DFT results

cubic Pd<sub>7</sub>Tl (space group Fm-3m) / PET-MAD-S 1.6 (machine-learned potential) (remark: without LO-TO splitting) / top zone-centre optical mode: 206 cm^-1
orthorhombic V<sub>2</sub>Cu<sub>3</sub>Ni<sub>3</sub> (space group Pmmm) / PBEsol / maximum first-shell bond length around copper: 2.621 Å
monoclinic Co<sub>4</sub>CuPt<sub>3</sub> (space group Cm) / PBEsol / E<sub>f</sub>: 0.01 eV atom⁻¹
hexagonal AmI<sub>3</sub> (space group P6<sub>3</sub>/m) / HSE06 / net spin moment: 1.50 μ_B/atom
tetragonal Pd<sub>3</sub>Ag<sub>2</sub> (space group P4/mmm), biaxial ε<sub>∥</sub> = -1%, (001) plane / MVS / theoretical energy band gap: 0.00 eV
Ti3Ta2NbGe4 (space group Amm2), -1% biaxial strain in the (001) plane / r²SCAN / DOS within ~0.2 eV of E<sub>F</sub>: 0.325 states/eV per atom / ΔE vs. the undeformed cell: 3.323 meV per atom / average in-plane stress (tensile positive): -3.186 GPa
rhombohedral KSmSe<sub>2</sub> (space group R-3m) / LDA / DOS within ~0.2 eV of E<sub>F</sub>: 3.132 states/eV per atom / average band velocity magnitude at E<sub>F</sub>: 0.437 10⁵ m/s / spin polarization near E<sub>F</sub>: 99.91 % / largest on-site spin moment: 5.328 μ_B
CsLaCdSe3 (space group Cmcm) / HSE06 / E<sub>f</sub>: -1.61 eV atom⁻¹
hexagonal Hf<sub>6</sub>CoTe<sub>2</sub> (space group P-62m) / r²SCAN+rVV10 / E<sub>f</sub>: -0.50 eV atom⁻¹
rhombohedral Ga<sub>4</sub>Al<sub>3</sub>As<sub>7</sub> (space group R3) / LDA (remark: doubtful: it includes the strain energy of another functional's geometry) / E<sub>f</sub>: -0.38 eV atom⁻¹
cubic MnCo (space group Pm-3m), uniaxial [001] strain of +1.5% / MS1 / theoretical energy band gap: 0.00 eV
α-Fe<sub>2</sub>O<sub>3</sub> (space group R-3c) / PBEsol+DMFT / theoretical energy band gap: 3.86 eV; vs lab value: band gap 2.1 eV (300 K)
trigonal RuNiCu<sub>9</sub>Al (space group P3m1) / MS0 / DOS within ~0.4 eV of E<sub>F</sub>: 0.604 states/eV per atom
Ca2In (space group P-62m), on the lattice of Sr2In / HSE06 / bulk elastic modulus: 11 GPa
orthorhombic Ir<sub>3</sub>Ni<sub>3</sub>Cd<sub>2</sub> (space group Pmmm) / r²SCAN+rVV10 / V/N: 13.9 Å3/atom
Zn5Ir6Al (space group Immm) / r²SCAN+D3(BJ)-ATM / V/N: 13.4 Å3/atom